Calculated properties

monoclinic InGaLu₂O₆ (C2/m) by HSE → avg. distance from Ga to its 6 NNs 2.046 Å, avg. distance from In to its 6 NNs 2.164 Å
triclinic La₄In₃GaO₁₂ (P1̄) by HSE → avg. distance from Ga to its 6 NNs 2.035 Å
monoclinic Sc₄Ni₄GaSi₃ (P2/m) by r²SCAN → avg. distance from Ga to its 6 NNs 2.511 Å, avg. distance from Si to its 6 NNs 2.462 Å
monoclinic Sr₄Ni₈GaSiGe₂ (Pm) by r²SCAN → avg. distance from Ga to its 6 NNs 2.402 Å, avg. distance from Si to its 6 NNs 2.328 Å